When a film of NiSi2 on Si(001), with interfacial W is calculated with r2SCAN with HSE06 band edges (remark: this method failed its lab check), the electron Schottky barrier is 0.34 eV and the hole Schottky barrier is 0.78 eV.
We ran r2SCAN+rVV10 on Fm-3m PbSe(100) on Fm-3m RbCl(100) and found that its work of separation per unit area is 0.27 J/m², its shortest distance across the interface is 3.18 Å and its interface dipole is 0.46 eV.
We ran HSE06 on Er in place of Ni at the interface of NiSi(010) on Si(001) (1.69×10¹⁴ per cm²) (remark: another sort of site lies lower; a lone dopant may differ; an idealized interface; the same calculation in r2SCAN failed its lab check) and found that its Schottky barrier height for electrons, φBn is 0.46 eV and its φB,p is 0.69 eV.
We ran r2SCAN+rVV10 with HSE06 band edges on a tetragonal AgAlTe2(101)/cubic YNiBi(110) junction and found that its valence-band edge of AgAlTe2 above that of YNiBi is -1.13 eV and its conduction-band edge of AgAlTe2 above that of YNiBi is 0.61 eV.
When Pm-3m FeCo(110) on Pnma LaInO3(100) is calculated with r2SCAN+rVV10 with HSE06 band edges (remark: this method failed a lab check: a barrier's change between two metals on one substrate), the electron Schottky barrier is 1.51 eV and the hole Schottky barrier is 2.84 eV.
We ran r2SCAN+rVV10 on a cubic TiTc(111)/rhombohedral MgTiO3(0001) junction and found that its shortest distance across the interface is 2.02 Å and its interface dipole is 1.34 eV.
When Pnma Ni2Si(100) on P2/c LuTaO4(010) is calculated with r2SCAN+rVV10 (remark: this method failed a lab check: work of separation), the work of separation per unit area is 1.20 J/m².
When a cubic CoSi2(111)/rhombohedral Sb2Te3(0001) junction is calculated with r2SCAN+rVV10 (remark: this method failed a lab check: work of separation), the work of separation per unit area is 0.55 J/m².
When a film of YGa2 on 6H-SiC(0001) is calculated with r²SCAN, the specific interface energy γi is 1.71 J/m².
When Hg0.6875Zn0.3125S0.6875Te0.3125/ZnTe, (001) orientation, at the in-plane lattice constant of ZnTe is calculated with HSE06 + SOC, the conduction-band edge of ZnTe above that of Hg0.6875Zn0.3125S0.6875Te0.3125 is 1.675 eV, the valence-band edge of Hg0.6875Zn0.3125S0.6875Te0.3125 above that of ZnTe is -0.092 eV, the calculated energy gap of Hg0.6875Zn0.3125S0.6875Te0.3125 is 0.406 eV and the calculated energy gap of ZnTe is 1.989 eV.
We ran r2SCAN+rVV10 on the AlN(10−10)/Sb(0001) interface (remark: this method failed its lab check) and found that its interface separation energy is 0.62 J/m² and its work of adhesion (capped at twice the metal surface energy) is 0.60 J/m².
We ran r2SCAN with HSE06 band edges on a film of Ru2Si on Si(001), with interfacial Y (remark: this method failed its lab check) and found that its electron Schottky barrier is 0.55 eV and its hole Schottky barrier is 0.57 eV.
We ran r2SCAN+rVV10 on Au(111) on ZrO2(001) (tetragonal zirconia structure) (remark: this method failed a lab check: a work of adhesion's change between two substrates) and found that its interface separation energy is 0.56 J/m², its work of adhesion (capped at twice the metal surface energy) is 0.56 J/m² and its contact angle is 123 °.
When a Bi3Lu gate on a-SiO2 is calculated with r2SCAN with HSE06 band edges (remark: a learned potential made the glass; doubtful), the hole Schottky barrier is 5.06 eV.
When GaS on WSeTe is calculated with r2SCAN+rVV10 with HSE06 band edges, the conduction-band edge of GaS above that of WSeTe is -0.351 eV.
We ran r2SCAN+rVV10 on R-3m YOF(01-12) on P-6m2 WN(0001) (remark: this method missed its lab check) and found that its out-of-plane ε∞ of the film is 3.31.